{"formula": "tetragonal CuPdSc2", "sg": "P4/mmm, no. 123", "xc": "PET-OMAD-S (machine-learned potential)", "shear modulus (VRH average) [GPa]": 41.34, "E_Hill [GPa]": 109.1, "C11 [GPa]": 138.2, "C12 [GPa]": 81.58, "C13 [GPa]": 81.92, "C33 [GPa]": 140.8}
{"formula": "orthorhombic Pt3Ru5", "sg": "Amm2, no. 38", "xc": "r2SCAN", "resistivity ρ at 300 K [μΩ-cm]": 23}
{"formula": "CdCuVO4", "sg": "Cm", "xc": "r2SCAN+D3(BJ)", "calculated E_gap [eV]": 0.0}
{"formula": "orthorhombic O7Si2SrTi", "sg": "Cmcm, no. 63", "xc": "PBEsol", "lowest Γ-point phonon frequency excluding acoustic modes (imaginary reported as negative) [cm^-1]": 64.27, "average high-frequency dielectric constant": 3.307, "long-wavelength refractive index n∞ averaged over polarisation directions": 1.818}
{"formula": "hexagonal Al3As2P", "sg": "P63mc, no. 186", "xc": "vdW-DF-cx", "remark": "doubtful: it includes the strain energy of another functional's geometry", "formation energy [eV per atom]": -0.5}
{"formula": "triclinic Ba2Br5ClInTl", "sg": "P1, no. 1", "xc": "optB88-vdW", "calculated E_gap [eV]": 3.4}
{"formula": "hexagonal NNi3", "sg": "P-6m2, no. 187", "case": "constrained to the Mn3N lattice", "xc": "PBEsol+SOC", "electronic density of states near the Fermi level (within about 0.2 eV) [states/eV per atom]": 0.858, "maximum site-projected spin moment [μB]": 0.477, "largest absolute orbital contribution to an atom's magnetic moment [μB]": 0.052}
{"formula": "Na2CdSnSe4", "sg": "I-4", "xc": "PBEsol", "bulk elastic modulus [GPa]": 23}
{"formula": "monoclinic Al3InP2Sb2", "sg": "C2, no. 5", "case": "constrained to the InGa3P2Sb2 lattice", "xc": "MACE-MPA-0 (machine-learned potential)", "lowest Γ-point phonon frequency excluding acoustic modes (imaginary reported as negative) [cm^-1]": 73.93}
{"formula": "MgZn2SbS4", "sg": "I-42m", "xc": "PBEsol", "lowest Γ-point phonon frequency excluding acoustic modes (imaginary reported as negative) [cm^-1]": -182.4}
{"formula": "orthorhombic LiSSeY", "sg": "Cmm2, no. 35", "xc": "PBEsol", "volume per atom [Å³/atom]": 22}
{"formula": "TaRh", "sg": "P4/mmm", "xc": "r2SCAN", "lattice parameter along the a axis [angstrom]": 2.855, "unit-cell parameter c [angstrom]": 3.828, "crystal density [g cm⁻³]": 15.10, "average nearest-neighbor distance [angstrom]": 2.782, "average nearest-neighbor distance around Rh (CN = 12) [angstrom]": 2.807}
{"formula": "TiNbAl6", "sg": "C2/m", "xc": "SevenNet-l3i5 (machine-learned potential)", "lowest Γ-point phonon frequency excluding acoustic modes (imaginary reported as negative) [cm^-1]": 131.0}
{"formula": "triclinic AuInSeTe", "sg": "P1, no. 1", "xc": "DD-r2SCANH", "calculated E_gap [eV]": 1.6}
{"formula": "trigonal In3Pd2", "sg": "P-3m1, no. 164", "xc": "PET-OMat-S (machine-learned potential)", "volume per atom [Å³/atom]": 21}
{"formula": "trigonal Ag2F6Ti", "sg": "P-31m, no. 162", "xc": "AM05", "remark": "doubtful: the cell is unstable against strain in DFT", "shear modulus (VRH average) [GPa]": 5.20, "E_Hill [GPa]": 15.18, "C11 [GPa]": 72.56, "C12 [GPa]": 53.15, "C13 [GPa]": 57.15, "C33 [GPa]": 78.89}